Task: estimate the r2SCAN+rVV10 result for the SiO2(0001) (quartz type)–Mo(110) interface (remark: this method failed a lab check: a work of adhesion's change between two substrates).
Answer: work of separation 0.310 J/m², work of adhesion (at most twice the metal's surface energy) 0.312 J/m² and contact angle 155 degrees

Task: estimate the r2SCAN+rVV10 result for P63/mmc Sm(0001) on Fm-3m TaN(100).
Answer: work of separation 2.75 J/m², shortest distance across 2.30 Å and contact potential 0.285 eV

Q: What does r2SCAN meta-GGA give for the Ir–ZnS(001) interface?
A: The interface energy is 2.02 J/m².

Q: What does HSE06 + spin-orbit coupling give for Si0.09375Ge0.90625/Zn0.875Cd0.125S0.5Se0.3125Te0.1875 on GaAs(110) (remark: this method failed a lab check: barrier for electrons)?
A: The electron barrier from the first layer into the second is -0.0144 eV.